Simulation summary

According to r2SCAN meta-GGA, the (01-14) surface of Sm3Mg2Al [P-3m1] has a work function of 3.15 eV.